Simulation summary

When K(Cd) in wurtzite cadmium selenide (space group P6_3mc, No. 186) (Δμ_K = 0 eV, Δμ_Cd = 0 eV, relative to the elemental phases) is calculated with r²SCAN+rVV10 with HSE06 band edges + a polaron self-interaction correction (remark: not converged with the cell's size; not checked against measurements), the formation energy with Fermi level at valence band top (charge 0) is 0.85 eV. We ran r²SCAN with HSE06 band edges on Cd on Zr's site in PbZrO3 (space group Pbam) (in the growth that favours it most, with chemical potentials relative to the elements of -1.42 eV for Cd and -9.04 eV for Zr) (remark: not checked against measurements) and found that its formation energy with Fermi level at valence band top (charge -2) is 3.55 eV and its formation energy with Fermi level in mid gap is -0.31 eV. We ran r²SCAN with HSE06 band edges + a polaron self-interaction correction on Sr(Si) in silicon carbodiimide nitride (Si2CN4) (space group Aea2, No. 41) (Δμ_Sr = -3.89 eV, Δμ_Si = -2.98 eV, relative to the elemental phases) (remark: the host itself is unstable; the chemical potentials are unsure; not converged with the cell's size; not checked against measurements) and found that its formation energy with Fermi level at valence band top (charge -1) is 6.45 eV. We ran DFT-HSE06 on Mn(i) in hexagonal lanthanum oxide (Δμi = 0 for all elements, relative to the elemental phases) (remark: a lower state may be missing; an unsure finite-size correction; a hybrid suits this metal reservoir poorly; not checked against measurements) and found that its formation energy with Fermi level at valence band top (charge +5) is -7.59 eV. When Sn(Ta) in ferroelectric lithium tantalate (Δμi = 0 for all elements, relative to the elemental phases) is calculated with DFT-HSE06 (remark: a hybrid suits this metal reservoir poorly; not checked against measurements), the formation energy with Fermi level at valence band top (charge +1) is 6.07 eV. We ran r²SCAN+rVV10 with HSE06 band edges + a hydrogenic model with r²SCAN's band mass on Mg(i) in BiSbTe3 (space group P2/m, No. 10) (ordered alloy, under the most favorable growth conditions for the defect, Δμ_Mg = -1.83 eV relative to the elemental phase) (remark: an unsure finite-size correction; a lower state may be missing; not checked against measurements) and found that its formation energy with Fermi level at valence band top (charge +1) is 0.91 eV and its formation energy with Fermi level at valence band top (charge 0) is 1.51 eV. We ran r²SCAN with HSE06 band edges + a hydrogenic model with r²SCAN's band mass on Mg on In's site in InAl3As4 (space group P-43m) (an ordered alloy, in the growth that favours it most, with chemical potentials relative to the elements of -1.28 eV for Mg and -0.72 eV for In) (remark: not checked against measurements) and found that its formation energy with Fermi level at valence band top (charge 0) is 1.23 eV. When As(O) in cubic strontium titanate (space group Pm-3m, No. 221) (dopant-favourable growth limit, (Δμ_As, Δμ_O) = (-0.14, -4.27) eV with respect to the elements) is calculated with r²SCAN with HSE06 band edges (remark: an unsure finite-size correction; not checked against measurements), the formation energy with Fermi level at valence band top (charge +7) is -8.52 eV. When C on Se's site in monoclinic As2Se3 (space group P21/c) (on the 4e site with 2 As neighbours at a mean 2.41 Å, with the pure elements as reservoirs) is calculated with DFT-HSE06 (remark: a lower state may be missing; not checked against measurements), the formation energy with Fermi level at valence band top (charge +2) is 2.47 eV. When interstitial Ni in rutile MgF2 (space group P42/mnm) (in the growth that favours it most, with chemical potentials relative to the elements of 0 eV for Ni) is calculated with r²SCAN with HSE06 band edges (remark: a lower state may be missing; not checked against measurements), the formation energy with Fermi level at valence band top (charge +1) is -1.36 eV, the formation energy with Fermi level at valence band top (charge 0) is 5.75 eV, the formation energy with Fermi level at valence band top (charge -1) is 14.66 eV and the formation energy with Fermi level at valence band top (charge -2) is 23.96 eV. We ran r²SCAN with HSE06 band edges on Sc(Hf) in HZO (HfZrO4) (space group Cmmm, No. 65) (dopant-favourable growth limit, (Δμ_Sc, Δμ_Hf) = (-8.01, -9.21) eV with respect to the elements) (remark: the host itself is unstable; the chemical potentials are unsure; not checked against measurements) and found that its formation energy with Fermi level at valence band top (charge +1) is 1.69 eV. When Ru on Sc's site in cubic Sc2O3 (space group Ia-3) (on the 8a site with 6 O neighbours at a mean 2.12 Å, in the growth that favours it most, with chemical potentials relative to the elements of 0 eV for Ru and -6.96 eV for Sc) is calculated with r²SCAN with HSE06 band edges (remark: the defect may not keep this charge in a larger cell; an unsure finite-size correction; not checked against measurements), the formation energy with Fermi level at valence band top (charge +5) is -4.05 eV and the formation energy with Fermi level at valence band top (charge -5) is 26.43 eV. When P(W) in tungsten trioxide (WO3) (space group P2_1/c, No. 14) (Δμi = 0 for all elements, relative to the elemental phases) is calculated with DFT-HSE06 (remark: a hybrid suits this metal reservoir poorly; not checked against measurements), the formation energy with Fermi level at valence band top (charge +2) is 0.06 eV. We ran r²SCAN with HSE06 band edges on Fe(Y) in YAG (YAG) (dopant-favourable growth limit, (Δμ_Fe, Δμ_Y) = (-2.59, -8.43) eV with respect to the elements) (remark: not checked against measurements) and found that its formation energy with Fermi level at valence band top (charge +1) is 0.41 eV, its formation energy with Fermi level at valence band top (charge 0) is 1.37 eV, its formation energy with Fermi level at valence band top (charge -1) is 4.82 eV, its formation energy with Fermi level at valence band top (charge -2) is 10.78 eV and its formation energy with Fermi level in mid gap is 1.37 eV. We ran r²SCAN with HSE06 band edges on Ag(Zn) in Zn7MgSe8 (space group F-43m, No. 216) (at the 4b lattice site of an ordered alloy, with 4 selenium neighbours averaging 2.47 Å from the site, grown to favour this defect most, with silver at a chemical potential of -0.18 eV and zinc at -1.66 eV, taking the pure elements as zero) (remark: not checked against measurements) and found that its formation energy with Fermi level at valence band top (charge -1) is 1.55 eV and its formation energy with Fermi level in mid gap is 0.30 eV. When As(i) in orthorhombic antimony selenide (space group Pnma, No. 62) (best-case growth conditions for incorporation, μ_As = 0 eV with the elemental standard state as zero) is calculated with r²SCAN+rVV10 with HSE06 band edges (remark: a lower state may be missing; not checked against measurements), the formation energy with Fermi level at valence band top (charge +3) is -0.85 eV, the formation energy with Fermi level at valence band top (charge +2) is -0.06 eV, the formation energy with Fermi level at valence band top (charge +1) is 0.61 eV, the formation energy with Fermi level at valence band top (charge 0) is 1.55 eV, the formation energy with Fermi level at valence band top (charge -1) is 2.16 eV and the formation energy with Fermi level at valence band top (charge -2) is 3.80 eV. We ran r²SCAN with HSE06 band edges on Rh(Zn) in ZnMgO2 (space group Pmc2_1, No. 26) (ordered phase of the alloy, optimal growth conditions for incorporation, chemical potentials of 0 eV (Rh) and -1.69 eV (Zn) relative to their elemental references) (remark: the host itself is unstable; the chemical potentials are unsure; not checked against measurements) and found that its formation energy with Fermi level at valence band top (charge +1) is 0.07 eV, its formation energy with Fermi level at valence band top (charge 0) is 2.20 eV, its formation energy with Fermi level at valence band top (charge -1) is 6.22 eV and its formation energy with Fermi level in mid gap is 2.00 eV. When interstitial Si in Mg3CdTe4 (space group P-43m) (an ordered alloy, in the growth that favours it most, with chemical potentials relative to the elements of 0 eV for Si) is calculated with r²SCAN+rVV10 with HSE06 band edges (remark: a lower state may be missing; the guest may have taken a host atom's site; an unsure finite-size correction; not checked against measurements), the formation energy with Fermi level at valence band top (charge +4) is 0.05 eV. When Ta(In) in Al3InP4 (space group P-43m, No. 215) (ordered phase of the alloy, optimal growth conditions for incorporation, chemical potentials of -1.29 eV (Ta) and 0 eV (In) relative to their elemental references) is calculated with r²SCAN with HSE06 band edges (remark: not checked against measurements), the formation energy with Fermi level at valence band top (charge +2) is 1.03 eV, the formation energy with Fermi level at valence band top (charge +1) is 1.79 eV, the formation energy with Fermi level at valence band top (charge 0) is 3.09 eV, the formation energy with Fermi level at valence band top (charge -1) is 5.61 eV, the formation energy with Fermi level at valence band top (charge -2) is 8.56 eV and the formation energy with Fermi level in mid gap is 2.99 eV. When C(Se) in Zn3MgSe4 (space group P-43m, No. 215) (ordered phase of the alloy, optimal growth conditions for incorporation, chemical potentials of 0 eV (C) and -1.7 eV (Se) relative to their elemental references) is calculated with r²SCAN with HSE06 band edges (remark: not checked against measurements), the formation energy with Fermi level at valence band top (charge +3) is 3.82 eV, the formation energy with Fermi level at valence band top (charge +2) is 3.97 eV, the formation energy with Fermi level at valence band top (charge +1) is 4.09 eV, the formation energy with Fermi level at valence band top (charge 0) is 4.52 eV, the formation energy with Fermi level at valence band top (charge -1) is 5.21 eV and the formation energy with Fermi level at valence band top (charge -2) is 7.16 eV. When Ta(i) in Al7ScN8 (space group Cm, No. 8) (ordered compound, μi set to the pure elements) is calculated with DFT-HSE06 (remark: a lower state may be missing; a hybrid suits this metal reservoir poorly; not checked against measurements), the formation energy with Fermi level at valence band top (charge -1) is 13.42 eV and the formation energy with Fermi level at valence band top (charge -3) is 23.88 eV. When Au(i) in inverse spinel zinc orthostannate (space group P4_122, No. 91) (best-case growth conditions for incorporation, μ_Au = 0 eV with the elemental standard state as zero) is calculated with r²SCAN with HSE06 band edges (remark: a lower state may be missing; the guest may have taken a host atom's site; an unsure finite-size correction; not checked against measurements), the formation energy with Fermi level at valence band top (charge +5) is -1.71 eV, the formation energy with Fermi level at valence band top (charge +4) is -1.44 eV and the formation energy with Fermi level at valence band top (charge +3) is -0.55 eV. We ran r²SCAN with HSE06 band edges on Se on O's site in α-Ga2O3 (space group R-3c) (in the growth that favours it most, with chemical potentials relative to the elements of 0 eV for Se and -2.28 eV for O) (remark: an unsure finite-size correction; not checked against measurements) and found that its formation energy with Fermi level at valence band top (charge +6) is -6.36 eV, its formation energy with Fermi level at valence band top (charge +5) is -5.62 eV and its formation energy with Fermi level at valence band top (charge +4) is -4.23 eV. When Te on As's site in Al8SbAs7 (space group F-43m) (an ordered alloy, on the 24g site with 4 Al neighbours at a mean 2.47 Å, in the growth that favours it most, with chemical potentials relative to the elements of -0.92 eV for Te and -1.22 eV for As) is calculated with r²SCAN with HSE06 band edges (remark: not checked against measurements), the formation energy with Fermi level at valence band top (charge +1) is -0.77 eV and the formation energy with Fermi level in mid gap is 0.05 eV. We ran r²SCAN+rVV10 with HSE06 band edges on interstitial K in 3R-MoS2 (space group R3m) (in the growth that favours it most, with chemical potentials relative to the elements of -1.59 eV for K) (remark: a lower state may be missing; not converged with the cell's size; not checked against measurements) and found that its formation energy with Fermi level at valence band top (charge +1) is 1.89 eV and its formation energy with Fermi level in mid gap is 2.61 eV. We ran r²SCAN with HSE06 band edges on interstitial P in β-MoSi2 (space group P6222) (in the growth that favours it most, with chemical potentials relative to the elements of -0.27 eV for P) (remark: an unsure finite-size correction; a lower state may be missing; not checked against measurements) and found that its formation energy with Fermi level at valence band top (charge +3) is 7.21 eV, its formation energy with Fermi level at valence band top (charge +2) is 7.43 eV, its formation energy with Fermi level at valence band top (charge +1) is 7.22 eV and its formation energy with Fermi level at valence band top (charge 0) is 7.58 eV. We ran r²SCAN with HSE06 band edges on Bi(Ga) in Al3GaP4 (space group P-43m, No. 215) (ordered phase of the alloy, optimal growth conditions for incorporation, chemical potentials of 0 eV (Bi) and -1.05 eV (Ga) relative to their elemental references) (remark: not checked against measurements) and found that its formation energy with Fermi level at valence band top (charge +2) is -0.01 eV, its formation energy with Fermi level at valence band top (charge +1) is 0.56 eV, its formation energy with Fermi level at valence band top (charge 0) is 1.75 eV, its formation energy with Fermi level at valence band top (charge -2) is 7.01 eV and its formation energy with Fermi level in mid gap is 1.72 eV. When La on Ge's site in cristobalite-like GeSe2 (space group I-42d) (with the pure elements as reservoirs) is calculated with DFT-HSE06 (remark: a hybrid suits this metal reservoir poorly; not checked against measurements), the formation energy with Fermi level at valence band top (charge +1) is -3.25 eV. We ran r²SCAN with HSE06 band edges on Bi(S) in zinc-blende ZnS (space group F-43m, No. 216) (dopant-favourable growth limit, (Δμ_Bi, Δμ_S) = (0, -1.97) eV with respect to the elements) (remark: an unsure finite-size correction; not checked against measurements) and found that its formation energy with Fermi level at valence band top (charge +4) is 1.08 eV and its formation energy with Fermi level at valence band top (charge +3) is 0.68 eV. We ran r²SCAN+rVV10 with HSE06 band edges on Ag(i) in In4AsP3 (space group P-43m, No. 215) (ordered alloy, under the most favorable growth conditions for the defect, Δμ_Ag = 0 eV relative to the elemental phase) (remark: a lower state may be missing; not checked against measurements) and found that its formation energy with Fermi level at valence band top (charge +1) is 0.60 eV and its formation energy with Fermi level in mid gap is 1.17 eV. We ran r²SCAN with HSE06 band edges on Fe(Al) in AlGa3P4 (space group P-43m, No. 215) (ordered phase of the alloy, optimal growth conditions for incorporation, chemical potentials of -0.09 eV (Fe) and -0.69 eV (Al) relative to their elemental references) (remark: the defect may not keep this charge in a larger cell; not checked against measurements) and found that its formation energy with Fermi level at valence band top (charge +2) is 2.29 eV. When Nb(Al) in Al7BN8 (space group Cm, No. 8) (at the 4b lattice site of an ordered alloy, with 4 nitrogen neighbours averaging 1.90 Å from the site, atoms exchanged with the pure elemental phases) is calculated with DFT-HSE06 (remark: a hybrid suits this metal reservoir poorly; not checked against measurements), the formation energy with Fermi level at valence band top (charge -2) is 12.15 eV.